First-principles data

## 4H-SiC (space group P63mc), Zn on Si's site, on the hexagonal site of Si, net spin 2 μB at charge 0 and 1 μB at charge -1, in a metastable form at charge 0 and -1
HISS results
remark: the spin is unsure; such barriers missed their lab check, and real ones can be far lower
nonradiative hole capture barrier in the Marcus approximation, charge state -1 before capture: 0.15 eV

## ordered Hf0.5Zr0.5O2 (space group Pc, #7), La_Zr, spin-polarized, total moment 3 μB at charge state +2 and 2 μB at charge state +1
HSE06 results
remark: the same atoms are lower as another defect; the spin is unsure; the carrier changes its orbital on the way; the host also self-traps holes; from an extrapolated curve; such barriers missed their lab check, and real ones can be far lower
nonradiative hole capture barrier in the Marcus approximation, charge state +1 before capture: 0.12 eV

## beta-Ga2O3 (space group C2/m, #12), S_O–H_i complex, O site surrounded by 3 Ga atoms averaging 1.91 Å away, m_tot(q = +2) = 1 μB, m_tot(q = +1) = 0 μB
HSE06 results
remark: one charge is never the lowest (negative U); the pair isn't bound at some charges; such barriers missed their lab check, and real ones can be far lower
activation barrier for capture of an electron at charge +2, Marcus model: 1.38 eV

## alpha-quartz SiO2, Ag_Si, net magnetization 1 μB (q = -2), 0 μB (q = -3), metastable geometry for q = -2
DD-r²SCAN results
remark: an unsure charge correction; one vibration describes it poorly; other motions may carry the capture; such barriers missed their lab check, and real ones can be far lower
activation barrier for capture of an electron at charge -2, Marcus model: 0.20 eV